DFT results

Task: estimate the r2SCAN+rVV10 result for Na2ZnGeTe4 (I-4, no. 82).
Answer: calculated smallest direct gap 1.627 eV

Task: estimate the GGA-PBEsol result for Na2GeN2 (I4/mmm, no. 139).
Answer: calculated smallest direct gap 0.603 eV

Q: What does HISS give for Cl (Cmce) (at 4 GPa)?
A: The calculated smallest direct gap is 5.056 eV.

Task: estimate the GW (G0W0@HSE06) result for alpha-AgGaO2 (ε = +2% along [11-20], all other strain components zero).
Answer: calculated smallest direct gap 3.758 eV
In experiments on unstrained AgGaO2 (β, Pna21), the band gap is 2.1 eV.

Q: What does HSE12s give for ordered Hf0.5Zr0.5S2 (C2/m, no. 12)?
A: The calculated smallest direct gap is 1.865 eV.

Task: estimate the HSE result for AgGaS2 (R3m, no. 160).
Answer: calculated smallest direct gap 1.845 eV
In the lab, AgGaS2 (chalcopyrite, I-42d) shows a band gap of 2.55 eV.

Q: What does r2SCANh give for ordered In0.25Ga0.25Al0.5Sb (P-4m2, no. 115)?
A: The calculated smallest direct gap is 1.321 eV.

Task: estimate the r2SCAN+rVV10 result for SnPb3F4Br4 (Cm, no. 8) (uniaxial strain ε = +0.8% along [010]) (remark: doubtful: the cells may differ in a second way, such as a distortion that only some of them made, so their differences needn't come from the stated change).
Answer: calculated smallest direct gap 3.143 eV

Task: estimate the HSE12 result for Na2Pb2S3 (C2/m, no. 12) (uniaxial strain ε = -0.75% along [001]).
Answer: calculated smallest direct gap 2.293 eV

Q: What does LDA give for ZnAl4As4S (R3m, no. 160)?
A: The calculated smallest direct gap is 1.314 eV.

Task: estimate the HSE result for Ga2GeO5 (Cmcm, no. 63).
Answer: calculated smallest direct gap 4.786 eV

Q: What does vdW-DF-cx give for ordered Cd0.25Zn0.75S0.75Se0.25 (R3m, no. 160) (applied [0001]–[11-20] shear of +4.5%)?
A: The calculated smallest direct gap is 1.306 eV.